Calculated properties

- Ru interstitial in amorphous SiBCN with an H content of 8%, mean over cells' lowest sites: r2SCAN+rVV10 on r2SCAN geometries (remark: not checked against measurements; the glass is a bond-switching model; the guest binds to a flaw of the glass in some cells; charge or spin leaves the guest in some cells) (2+/1+) level relative to the valence band maximum 0.59 eV, (1+/0) level relative to the valence band maximum 0.81 eV
- sphalerite-type ZnS(110) with a 2:1 mix of molecular and dissociated (SH + H) H2S, totaling one molecule per surface Zn, band of the Si-S stretch of SH bonded to Si and Zn (one mode per cell) at the reacting site after the step S-H* + SiMe3(NMe2) → S-SiMe3* + HNMe2, 1.2 nm² cell: r2SCAN+rVV10 (remark: the product may have lower forms) d_avg of the bonds involved in the stretching mode 2.216 Å, Cartesian force constant of the bonded pair projected onto the bond axis 8.1 eV/Å²
- otherwise uncovered germanium (001) surface with 2×1 periodicity, reaction Al(CH3)2* → AlCH3* + CH3* (decomposition of an adsorbed fragment; the group's CH3 moves to a surface Ge atom that is three or more bonds from its site, and its Al atom bonds to a surface Ge atom that is bonded to its site) at neighbouring atoms of two dimers in one row (Ge-Al(CH3)2 and Ge-CH3), 2.56 nm² cell: RPBE//r2SCAN+rVV10 (remark: not checked against measurements; the initial surface has a lower form; the surface rearranged as it relaxed) reaction energy into the product at the optimal site identified -0.20 eV
- initially bare Nb(110), after adsorbing 26.1 F per nm², 0.92 nm² cell: r2SCAN+rVV10 (remark: a rebuilt layer, which a real surface needn't reach; from a provisional projection) initial-state average ICOHP of the back bonds to Nb left unbroken, for surface Nb that gains 3 added F neighbors -2.13 eV, average back-bond ICOHP to Nb after surface modification (unbroken bonds, surface Nb with 3 added F) -1.86 eV
- clean InN(000-1) 2x2, In adatom model, reaction N2H4(g) → N2H3* + H* (dissociative adsorption; N2H3 goes to the In adatom and H to the N rest atom) at an adatom and the nearest rest atom (bare In and bare N), 1.30 nm² cell: HSE06-D3(BJ)//r2SCAN+rVV10 (remark: not checked against measurements) adsorption energy before reaction (negative if bound) -1.55 eV, reaction energy with the separated reactants as the zero of energy, to the product -2.62 eV
- monoclinic zirconium dioxide, silver on the zirconium site (Ag_Zr), charge -2, spin 1/2, about C1 symmetry, nucleus: Ag with 4 O at 2.07 to 2.21 Å, part of the defect and with the most spin: r2SCAN on HSE06 geometries Voronoi spin population of the atom 0.479 electrons
- tetragonal ZrAl3 (zirconium trialuminide) (I4/mmm), brittle cleavage parallel to the (100) crystallographic plane, D023 structure, cut between atomic planes 2.00 Å apart, with Zr and Al outermost on both sides: r2SCAN+rVV10 on r2SCAN geometries (remark: not checked against measurements) relaxed cleavage energy (sum over both faces, 1×1 cell) 3.90 J/m^2, sum of the unrelaxed surface energies of the two cleavage faces (γ1 + γ2) 3.97 J/m^2, maximum traction under rigid separation (estimated at the r2SCAN peak-traction opening) 26.3 GPa
- gaseous GaMe2Et, name: ethyldimethylgallium: binary-encounter-Bethe (BEB) theory on G0W0 levels//ωB97X-D3(BJ) (remark: this method missed its lab check) maximum of the total ionization cross section σ_ion(E) for electron collisions 16.1 Å²